ordered Mg0.75Zn0.25O (#12), +4.5% [100]/[010] shear strain by PBEsol -> average electron effective mass 0.31 m₀
SnWO5 (#6), +1.8% [100]/[010] shear strain by PBE (remark: doubtful: the cells may differ in a second way, such as a distortion that only some of them made, so their differences needn't come from the stated change) -> average electron effective mass 0.56 m₀
KNbS3 (R3m) by PBE -> average electron effective mass 0.43 m₀
MoS2, 2D sheet, in-plane strain: +1.2%, biaxial by LDA -> average electron effective mass 0.41 m₀
LiLaTi2O6 (#121), at 1.5 GPa by RPBE (remark: doubtful) -> average electron effective mass 0.75 m₀
Pb2HfTiO6 (P4mm), +1.6% biaxial strain in the (110) plane by TPSS (remark: doubtful) -> average electron effective mass 0.99 m₀
TiSi2O6 (#5) by r2SCAN (remark: doubtful) -> average electron effective mass 6.64 m₀
Zn3TeO6 (#146), ε_biax = -1.2% in the (0001) plane by PBEsol -> average electron effective mass 0.23 m₀
SrH4O3 (#26), ε_biax = +1.6% in the (100) plane by optB88-vdW -> average electron effective mass 0.49 m₀
ordered Hf0.5Zr0.5S2 (#7) by PBE -> average electron effective mass 0.66 m₀
beta-Si3N4 (P63/m), +1% biaxial strain in the (0001) plane by PBEsol (remark: doubtful) -> average electron effective mass 0.86 m₀; vs lab value: Si3N4 (amorphous): electron mass 0.5 m_e (film, approximate value)
HgAl2Te4 (I-4), at 2 GPa by PBEsol -> average electron effective mass 0.25 m₀